Calculated properties

Q: What does r2SCAN meta-GGA give for Ge [Fd-3m] (in shear on (111) along [11-2], other stresses relaxed)?
A: The distance between the Ge-Ge neighbours that the load stretches most (at 38.5% shear strain) is 2.548 Å.

Q: What does r²SCAN+rVV10 give for one Ar atom in amorphous sp²-BN (in one cell's bottleneck window, ringed by 8 boron and 8 nitrogen atoms, centered 2.03 Å from the nearest atom of the unperturbed matrix, closest approach 2.45 Å between argon and boron) (remark: the glass is a bond-switching model)?
A: The length of the hop over the barrier is 5.5 Å, the largest net move of an atom of the glass in the hop over the barrier is 0.2 Å, the barrier of that single hop from its shallower side (at coarser settings) is 1.19 eV and the barrier of that single hop from its deeper side (at coarser settings) is 1.98 eV.

Q: What does RPBE//PBE0-D3(BJ) give for the gas-phase reaction CH3F → CH3 + F (remark: not checked against measurements)?
A: The reaction enthalpy at 298 K is 446.4 kJ/mol.

Q: What does optB88-vdW//rev-vdW-DF2 give for adsorbed CH2C(C)O on Mo(110) (remark: the same calculation in rev-vdW-DF2 missed its lab check)?
A: The formation energy (against CH4(g), H2O(g) and H2(g)) is 2.08 eV.

Q: What does ωB97X-D3(BJ) give for gaseous Nb(O)H3⁻ (doublet, anion of: trihydridooxoniobium)?
A: The Hirshfeld charge on the Nb atom is 0.30 e, the Hirshfeld charge on the O atom is -0.51 e, the least positive Hirshfeld charge on one H atom is -0.28 e, the most positive Hirshfeld charge on one H atom is -0.25 e, the Hirshfeld spin population on the Nb atom is 0.93 and the Hirshfeld spin population on the O atom is -0.01.

Q: What does rev-vdW-DF2 give for the surface reaction NH3(ads) + O(ads) → NH2(ads) + OH(ads) on Ni-terminated δ-Ni2Si(100) in the b < a < c setting (remark: this method missed its lab check)?
A: The activation barrier from the separately adsorbed reactants is 0.68 eV.

Task: estimate the TASK result for an O vacancy near the interface of monoclinic HfO2(001) on amorphous SiO2 (d = 3.4 Å from interface 1 into the monoclinic HfO2 layer, site with 3 Hf nearest neighbours) (remark: one site in one model; a metastable level in HSE06; the defect moves or rebonds away from this site; a nearby site is lower; a lower state of another sort isn't counted; the same calculation in HSE06 missed its lab check).
Answer: transition level above valence band of monoclinic HfO2 (+2/+1) 4.47 eV

Q: What does r²SCAN+rVV10 give for Pt adatom on a free-standing 1H-MoS2 monolayer with a nearest-neighbour S divacancy in the top layer (adsorption site on approach from below) (remark: this method missed its lab check)?
A: The height above the sheet's mid-plane is -2.71 Å.

Task: estimate the DD-PBE0 on HSE06 geometries result for the complex formed by a Ga vacancy defect and Si on the Ga site in GaN (charge -1, spin 1/2, about C1 symmetry, nucleus: Ga with 4 N at 1.92 to 1.96 Å, 1.92 Å from the atom with the most spin, the higher in isotropic coupling's size of 2 such).
Answer: quadrupole coupling eQVzz/h of ⁶⁹Ga 12.9 MHz and net spin on the atom (in its Voronoi cell) -0.004 electrons

Task: estimate the LAK on r²SCAN geometries result for an In atom (with a share of the trapped electrons; neighbours O at 2.11, 2.12 and 2.13 Å; nearest metal Ga at 2.59 Å; 3.33 Å from the defect) at interstitial H (charge -1; as a hydroxyl; nearest metals Ga at 2.5 Å, In at 2.6 Å, In at 2.9 Å, Ga at 3.0 Å and In at 3.1 Å) in a-In-Ga-O (cation ratio In:Ga = 3:1) (remark: such values missed their lab check, which had only other elements; a learned potential made the glass; metals trap two of the electrons, and in HSE06 such forms are almost never as stable as charge +1).
Answer: quadrupole coupling C_Q of ¹¹⁵In -406 MHz and field-gradient asymmetry η 0.13

Task: estimate the r²SCAN ΔSCF result for the O atom (of those within 4 Å) whose 1s level changes most at interstitial H (charge -1) in amorphous oxide with a metal composition of In:Ga:Zn = 1:4:1 (remark: not checked against measurements; a learned potential made the glass; without the cell's charged background, about 0.2 eV higher per unit of positive charge; some sites include a lasting rearrangement of the glass; most sites probably have a lower form).
Answer: core-level O 1s binding-energy shift (relative to its element's mean in the defect-free film, mean over 8 sites) -0.50 eV, core-level O 1s binding-energy shift (relative to its element's mean in the defect-free film, lowest of 8 sites) -1.05 eV and core-level O 1s binding-energy shift (relative to its element's mean in the defect-free film, highest of 8 sites) 0.29 eV

Task: estimate the r²SCAN+rVV10//rev-vdW-DF2 result for CH3CH(CH3)NCCH2 adsorbed on Si-terminated NiSi2(111) (remark: the same calculation in rev-vdW-DF2 missed its lab check).
Answer: adsorption energy (negative if bound) -2.48 eV and formation energy (against CH4(g), NH3(g) and H2(g)) 4.42 eV

Task: estimate the r2SCAN meta-GGA result for the N_O defect in a-In-Ga-O (In/Ga = 1/1) (charge -1, as a nitride ion, with N bonded to Ga at 1.87 Å, Ga at 1.89 Å, Ga at 2.00 Å, In at 2.11 Å) (remark: a learned potential made the glass).
Answer: highest harmonic wavenumber of the defect's atoms, with the host held 813 cm-1 and Bader charge of that N -1.64 e

Q: What does r2SCAN meta-GGA give for an extra Ni atom in hydrogenated amorphous silicon carbonitride (SiCN:H) with 39% H (charge +1, mean over cells' lowest sites) (remark: the glass is a bond-switching model)?
A: The Bader charge of Ni is 0.55 e and the net spin moment is 1 μB.

Q: What does transition-state theory on rev-vdW-DF2//r²SCAN+rVV10 give for the reaction HfCpCl3 → Hf(C5H5)Cl2* + Cl* (HfCpCl3 = trichloro(cyclopentadienyl)hafnium) at a full inhibitor layer of acetic acid (bound by AcOH → C2H3O2* + ½ H2; 7.4 per nm²) on clean (110) facet of W (10 Pa gas pressure, 1.48 nm² cell) (remark: not checked against measurements; the inhibitors move aside, over an unknown barrier; with estimated vibrations)?
A: The Arrhenius activation energy of the reaction from the adsorbed state (250 °C) is 2.72 eV, the log10 of the rate constant of the reaction from the adsorbed state in s⁻¹ (250 °C) is -14.0, the log10 of the reverse rate constant in s⁻¹ (250 °C) is 4.1 and the log10 of the forward rate per site in s⁻¹, ignoring the reverse reaction (250 °C) is -23.8.

Task: estimate the rev-vdW-DF2//r²SCAN+rVV10 result for the reaction BuSH → SBu* + H* (by S-H scission; BuSH = butanethiol) on clean (111) facet of Pt (1.07 nm² supercell) (remark: not checked against measurements; its electronic state is in doubt).
Answer: reaction energy (from the separated reactants to the adsorbed products) -2.22 eV